DFT results

r²SCAN+rVV10 predicts that Ta$_{2}$O$_{9}$Te$_{2}$ [P2$_{1}$/c, monoclinic] has a theoretical band gap of 3.80 eV.

G0W0@r²SCAN gives VZrSi [P4/nmm, tetragonal] a lifetime of electrons at 2 eV by G0W0 of 6.9 fs, an inelastic mean free path of electrons at 2 eV by G0W0 of 1.7 nm, an inelastic mean free path of electrons at 5 eV by G0W0 of 0.5 nm, a lifetime of holes at 2 eV by G0W0 of 6.0 fs and an inelastic mean free path of holes at 2 eV by G0W0 of 1.42 nm.

r²SCAN+rVV10 gives Cs2SiSe4 [C2/m] a shear modulus of 8 GPa and a Young's modulus of 21 GPa.

strained cells' stresses (r²SCAN+rVV10) gives Cu2CdSiTe2Se2 [Fmm2] a longitudinal modulus, as AMSET was given it of 93 GPa.

DFT (r2SCAN) gives Nb2O3 [C2/c] a formation energy of -2.55 eV per atom.

r²SCAN+D4 predicts that a Sb$_{8}$Se$_{3}$(01$\bar{1}$5) slab [R$\bar{3}$m, rhombohedral] has a surface energy of 0.43 J/m².

r²SCAN+rVV10 gives TaNb4C4 [C2/m] a bulk modulus of 261 GPa.

r²SCAN+rVV10 gives Sc$_{4}$C$_{3}$ [I$\bar{4}$3d, cubic] a theoretical band gap of 0.54 eV.